Simulation summary

| Crystal | Space group | System | Method | Energy gap E_g from PBE0 with a mixing parameter of 32% [eV] |
|---|---|---|---|---|
| cubic rubidium hexachloroplumbate(IV) | #225 | share: 32 | PBE0 with 32% exact exchange | 3.55 |